triclinic MnVWO₆ (P1̄, triclinic)
functional: r2SCAN+U
volume: 11 Å³ per atom